DFT (r2SCAN) predicts that Cu4In2SnSb (No. 6) has a DOS within ~0.4 eV of E_F of 0.318 states/eV per atom, a modulus of rigidity (Hill average) of 24.00 GPa, a polycrystalline Young's modulus (Hill) of 65.31 GPa, a frequency of the highest optical mode at Γ in the computed cell of 196.9 cm⁻¹, a VRH Poisson's ratio of 0.361 and a polycrystalline P-wave velocity of 3.635 km/s. DFT (r2SCAN) predicts that substitutional La on the Y site in YCu3Al2 (No. 63) (substituted fraction x = 1/4) has a DOS within ~0.4 eV of E_F of 0.391 states/eV per atom. DFT-PBEsol gives substitutional Cl on the S site (4-fold site) in RuCo8S8 (No. 139) (substituted fraction x = 1/16) a DOS within ~0.4 eV of E_F of 0.550 states/eV per atom. DFT (r2SCAN) predicts that FeCoAl2 (No. 123) (remark: doubtful) has a DOS within ~0.4 eV of E_F of 0.515 states/eV per atom, a spin polarisation in the vicinity of the Fermi level of -54.77 % and a maximum spin magnetic moment on a single atom of 1.389 μB. DFT (r2SCAN) gives Sc25Cd2N27 (No. 166) (widely separated impurity pair) a DOS within ~0.4 eV of E_F of 0.218 states/eV per atom and a defect pairing energy (negative when pairing is favourable) of -0.001 eV. hybrid DFT (HSE06) gives Cd substituting for Y in Y2BiO2 (I4/mmm) (10% Cd) a DOS within ~0.4 eV of E_F of 0.117 states/eV per atom. DFT (r2SCAN) predicts that substitutional F on the B site in VB2 (No. 164) (substituted fraction x = 1/36) has a DOS within ~0.4 eV of E_F of 0.394 states/eV per atom. vdW-DF-cx predicts that Zr3NiSi3 (C2/m) has a DOS within ~0.4 eV of E_F of 0.499 states/eV per atom.